DFT results

Task: estimate the r²SCAN+rVV10 result for C2N4O4S3 (C2/c) (at 1.5 GPa).
Answer: mean electron effective mass 2.61 m_e

Task: estimate the LDA result for C4H10Se (P1).
Answer: mean electron effective mass 0.94 m_e